At the r²SCAN level, Hf substituting for Ti in Si₃Ti₅ [P6₃/mcm] (most favorable crystallographically distinct site) shows a μ(Hf) of 0 μB, a V_rel of 4.4 Å3, a minimum Hf-Si distance of 2.62 Å and a minimum Hf-Ti distance of 3.16 Å.